Computed values

| Crystal | Case | Theory | Remark | Result |
|---|---|---|---|---|
| O-vacancy defect with SH added, near the a-Al2O3/a-InGaZnO4 heterointerface | 0.6 Å into the amorphous Al2O3 from interface 1 | HISS | one site in one model; a lower structure may be missing; the passivant doesn't stay bonded at the defect; includes a wider rearrangement of the stack; not checked against measurements | energy released on capture of a gas-phase SH radical (EF = E_VBM + Eg in amorphous InGaZnO4) 1.40 eV |
| Si dangling bond (backed by two Ge and one O) with added SH near the interface of HfO2/SiO2 on Si0.75Ge0.25(001) strained to Si | 0.4 Å into the Si0.75Ge0.25 from interface 4, the lower (001) face of Si0.75Ge0.25 against SiO2 | HISS | one site in one model; the site was built around H, so may be tight; a lower structure may be missing; not checked against measurements | free-radical SH binding energy (positive for binding), total charge 0 unchanged 3.52 eV; binding energy (positive if bound) relative to a free SH radical (Fermi level at the VBM of Si0.75Ge0.25) 3.45 eV; binding energy (positive if bound) relative to a free SH radical (Fermi level at mid-gap of Si0.75Ge0.25) 3.52 eV; binding energy (positive if bound) relative to a free SH radical (Fermi level at the CBM of Si0.75Ge0.25) 3.38 eV |
| Si dangling bond (backed by three Si) with added SH near the interface of HfO2 on Si(001) | 0.6 Å into the Si from interface 1, the upper (001) face of Si against HfO2 | HSE06 | one site in one model; a nearby site is lower; a lower state of another sort isn't counted; the site was built around H, so may be tight; a lower structure may be missing; not checked against measurements | binding energy (positive if bound) relative to a free SH radical (Fermi level at the VBM of Si) 2.08 eV |